First-principles data

Within HSE06, Sn3Ge19Si4 in C2 is found to have a theoretical VBM–CBM gap of 0.92 eV.